| crystal | symmetry | case | method | result | measured |
|---|---|---|---|---|---|
| HS3Cl3F2 | P1 | no spin | r2SCAN+D4 | density 1.99 g/cm³ | - |
| AuP<sub>2</sub>O<sub>6</sub> | #55 | - | r2SCAN | density 4.38 g/cm³; energy above competing phases 47 meV/atom; cohesive energy 4.72 eV/atom | - |
| RbClO<sub>3</sub> | #198 | - | PBE | density 2.51 g/cm³; energy above competing phases 75 meV/atom; cohesive energy 3.03 eV/atom | RbClO3 (R3m): density 3.184 g/cm³ (293 K) |
| VRbBr<sub>3</sub> | #194 | - | r2SCAN+rVV10 | density 4.28 g/cm³; energy above competing phases -45 meV/atom; cohesive energy 3.65 eV/atom | - |
| Co<sub>2</sub>NaF<sub>8</sub> | #2 | - | r2SCAN+U | density 3.38 g/cm³; energy above competing phases 24 meV/atom | - |
| CrLiSe | #129 | - | r2SCAN | density 4.19 g/cm³; energy above competing phases 241 meV/atom; cohesive energy 3.26 eV/atom | - |
| SnFeAg<sub>2</sub>Se<sub>4</sub> | #31 | - | r2SCAN+rVV10 | density 5.67 g/cm³; energy above competing phases 37 meV/atom; cohesive energy 3.47 eV/atom | - |
| rock salt SrS | - | - | r2SCAN | density 3.60 g/cm³; energy above competing phases -381 meV/atom; cohesive energy 4.84 eV/atom | density 3.7 g/cm³ (NaCl type), cohesive energy 910 kJ/mol (heats of formation) |
| CmBO3 | P21 | - | r2SCAN | density 8.24 g/cm³; energy above competing phases 21 meV/atom; cohesive energy 6.87 eV/atom | - |
| SnSe | #141 | - | r2SCAN | density 5.99 g/cm³; energy above competing phases 25 meV/atom; cohesive energy 3.32 eV/atom | SnSe (Pnma): density 6.179 g/cm³ (273 K), cohesive energy 619 kJ/mol (heats of formation) |
| Ti7C2O3N2 | R-3m | - | r2SCAN | density 5.25 g/cm³; energy above competing phases 33 meV/atom; cohesive energy 6.77 eV/atom; states at Fermi level 0.48 per eV per atom | - |
| PH<sub>3</sub> | #160 | - | r2SCAN+D4 | density 0.89 g/cm³; energy above competing phases 15 meV/atom | PH3 (phase not stated): density 0.896 g/cm³ (138 K, X-ray density, X-ray diffraction) |
| LuNi4In | F-43m | - | r2SCAN | density 10.51 g/cm³; energy above competing phases -45 meV/atom; cohesive energy 4.61 eV/atom; states at Fermi level 0.77 per eV per atom | - |
| Na3CoO4 | Pmn2_1 | - | r2SCAN+U | density 2.75 g/cm³; energy above competing phases 114 meV/atom | - |
| TiThBa<sub>2</sub>O<sub>6</sub> | #225 | - | r2SCAN | density 6.97 g/cm³; cohesive energy 6.65 eV/atom | - |
| tetragonal HfSrO<sub>3</sub> | - | - | r2SCAN+U | density 7.63 g/cm³; energy above competing phases 7 meV/atom | HfSrO3 (orthorhombic perovskite, Pnma): density 7.6 g/cm³ |
| LaSb | #123 | - | PBE | density 7.12 g/cm³; energy above competing phases 228 meV/atom; cohesive energy 4.51 eV/atom; states at Fermi level 0.43 per eV per atom | LaSb (Fm-3m): cohesive energy 913 kJ/mol (heats of formation) |
| SnCs<sub>2</sub>Sb<sub>2</sub>S<sub>6</sub> | #147 | - | r2SCAN+rVV10 | density 4.12 g/cm³; energy above competing phases -9 meV/atom; cohesive energy 3.45 eV/atom | - |
| Mo<sub>2</sub>Li<sub>2</sub>O<sub>7</sub> | #5 | - | r2SCAN | density 2.43 g/cm³; energy above competing phases 43 meV/atom; cohesive energy 5.31 eV/atom | - |
| NiAs-type CoS | P63/mmc | - | r2SCAN | density 5.78 g/cm³; energy above competing phases 139 meV/atom; cohesive energy 4.21 eV/atom; states at Fermi level 0.52 per eV per atom | density 5.45 g/cm³ (sulfur-rich CoS1+x, x = 0.04-0.13), cohesive energy 4.1 eV per atom |
| KCu2NbS4 | Ama2 | - | r2SCAN+rVV10 | density 3.53 g/cm³; energy above competing phases -10 meV/atom; cohesive energy 4.51 eV/atom | - |
| GeSiF8 | P-43m | - | r2SCAN+D4 | density 2.78 g/cm³ | - |
| Co<sub>3</sub>Lu<sub>2</sub>Si | #194 | - | r2SCAN | density 10.31 g/cm³; energy above competing phases 28 meV/atom; cohesive energy 5.01 eV/atom; states at Fermi level 0.65 per eV per atom | - |
| scheelite-type NH4ReO4 | I41/a | - | r2SCAN+rVV10 | density 4.12 g/cm³; energy above competing phases -30 meV/atom; cohesive energy 4.50 eV/atom | density 3.97 g/cm³ |
| CdThFr<sub>2</sub>Po<sub>4</sub> | #5 | - | r2SCAN+rVV10 | density 6.88 g/cm³ | - |
| CuNI | C2/m | - | r2SCAN | density 3.92 g/cm³; cohesive energy 3.43 eV/atom | - |
| Lu2Sn3Ge | I41md | - | r2SCAN | density 9.09 g/cm³; cohesive energy 4.23 eV/atom; states at Fermi level 0.379 per eV per atom | - |
| Lu2Be4O | P-6m2 | - | r2SCAN | density 7.05 g/cm³; energy above competing phases 274 meV/atom; cohesive energy 4.58 eV/atom; states at Fermi level 0.30 per eV per atom | - |
| Mn5Ge3C | P63/mcm | - | r2SCAN | density 7.48 g/cm³; energy above competing phases 91 meV/atom; cohesive energy 4.01 eV/atom; states at Fermi level 0.35 per eV per atom | - |
| Ni<sub>4</sub>RbO<sub>8</sub> | #12 | - | r2SCAN+rVV10 | density 4.13 g/cm³; energy above competing phases 7 meV/atom; cohesive energy 4.48 eV/atom; states at Fermi level 0.22 per eV per atom | - |
| USrNaTe<sub>3</sub> | #12 | - | PBE | density 5.88 g/cm³; energy above competing phases 32 meV/atom; cohesive energy 3.77 eV/atom; states at Fermi level 0.27 per eV per atom | - |
| VRe2O8 | P-3m1 | - | r2SCAN+rVV10 | density 5.55 g/cm³; energy above competing phases 85 meV/atom; cohesive energy 5.91 eV/atom | - |